{"formula": "the gas-phase reaction Mo(N(CH3)2)4 + Si(OH)(NH2)3 → Mo(OSi(NH2)3)(N(CH3)2)3 + HN(CH3)2", "case": "second reactant: a molecular model of a silanol on nitride; surface modeled: silicon nitride", "xc": "ωB97M-V//ωB97X-D3(BJ)", "remark": "not checked against measurements", "ΔH‡ (298 K, singlet path, vs. separated reactants) [kJ mol⁻¹]": -13.1}